Simulation summary

Within rev-vdW-DF2, the transition state for diffusion of H into the stepped Ir(211) surface (the most weakly bound atom of an adsorbed layer of 15.1 H atoms/nm² (11 per cell), with the others left on the surface, between its most stable site up to 2.15 Å deep and that 2.15 to 4.3 Å deep) is found to have a Δz of H from the topmost clean-surface atoms (positive outward) of -2.75 Å, a nearest H–Ir separation of 1.71 Å, a r(H···H) to the closest other H in the layer of 3.85 Å and a partial charge on H from Bader analysis of -0.11 e. Ru/Si-terminated RuSi(110) (CsCl structure) with one Si atom at a depth of 2.1 Å replaced by H (including vacancy formation, with H sitting at the side of the vacancy) was studied in rev-vdW-DF2, where its Δz of H from the topmost clean-surface atoms (positive outward) equals -1.25 Å, its displacement Δr of H from its nominal lattice site equals 0.86 Å, its nearest H–Ru separation equals 1.76 Å, its partial charge on H from Bader analysis equals -0.09 e and its maximum host-atom displacement equals 0.11 Å. Within rev-vdW-DF2, H in place of one Rh atom 4.0 Å below the Rh(110) surface (H sits at the side of the vacancy, whose formation is included) is found to have a Δz of H from the topmost clean-surface atoms (positive outward) of -4.93 Å, a displacement Δr of H from its nominal lattice site of 1.18 Å, a nearest H–Rh separation of 1.82 Å, a partial charge on H from Bader analysis of -0.07 e and a maximum host-atom displacement of 0.09 Å. Within rev-vdW-DF2, H in place of one Si atom 3.8 Å below the Co/Si-terminated CoSi2(110) surface is found to have a Δz of H from the topmost clean-surface atoms (positive outward) of -3.99 Å, a displacement Δr of H from its nominal lattice site of 0.74 Å, a nearest H–Co separation of 1.74 Å, a partial charge on H from Bader analysis of -0.20 e and a maximum host-atom displacement of 0.65 Å. the transition state for diffusion of H into the Si-terminated ZrSi2(021) surface (axes c < a < b, 1.6 H atoms/nm², between its most stable site up to 2.58 Å deep and that 2.58 to 5.16 Å deep) was studied in rev-vdW-DF2, where its Δz of H from the topmost clean-surface atoms (positive outward) equals -3.29 Å, its nearest H–Si separation equals 1.65 Å, its nearest H–Zr separation equals 1.95 Å and its partial charge on H from Bader analysis equals -0.59 e. H in place of one Pd atom in the top plane of the Pd(100) surface (H sits at the side of the vacancy, whose formation is included) was studied in rev-vdW-DF2, where its Δz of H from the topmost clean-surface atoms (positive outward) equals 0.11 Å, its displacement Δr of H from its nominal lattice site equals 2.16 Å, its nearest H–Pd separation equals 1.80 Å, its partial charge on H from Bader analysis equals -0.07 e and its maximum host-atom displacement equals 0.07 Å. substitutional H on one Si site 1.9 Å below the Si-terminated TaSi2(10-12) surface (including vacancy formation, with H sitting at the side of the vacancy) was studied in rev-vdW-DF2 (remark: metastable, as a structure with a displaced host atom lies over 1 eV lower), where its Δz of H from the topmost clean-surface atoms (positive outward) equals -1.23 Å, its displacement Δr of H from its nominal lattice site equals 1.08 Å, its nearest H–Si separation equals 1.68 Å, its nearest H–Ta separation equals 1.98 Å, its partial charge on H from Bader analysis equals -0.53 e and its maximum host-atom displacement equals 0.63 Å. atomic H on the Si/Ti-terminated C54-TiSi2(131) surface (a < b < c setting, H coverage 1.4 nm⁻², lowest-energy site) was studied in rev-vdW-DF2, where its Δz of H from the topmost clean-surface atoms (positive outward) equals 0.88 Å, its nearest H–Ti separation equals 1.89 Å and its partial charge on H from Bader analysis equals -0.50 e. Within rev-vdW-DF2, interstitial H in the subsurface region of the N-terminated ε-TaN (10-11) surface (H areal density 1.2 nm⁻², energetically preferred site between 2.15 and 4.3 Å deep) is found to have a Δz of H from the topmost clean-surface atoms (positive outward) of -3.94 Å, a nearest H–Ta separation of 1.96 Å, a nearest H–N separation of 2.31 Å and a partial charge on H from Bader analysis of -0.47 e.